First-principles data

| Crystal | Symmetry | Theory | Resistivity × mean free path (ρλ) [10⁻¹⁶ Ω m²] | ρ_0λ along the optimal transport axis [10⁻¹⁶ Ω m²] | Resistivity times electron mean free path along the axis where the product is largest [10⁻¹⁶ Ω m²] | Current spin polarization P (majority minus minority) [%] |
|---|---|---|---|---|---|---|
| Cr3S4-type Co₃Se₄ | - | r2SCAN+rVV10 | 165.0 | 133.5 | 217.0 | 0.00 |
| Gd3Pd4Zn4 | Immm | r²SCAN | 19.5 | 12.1 | 30.3 | 0.00 |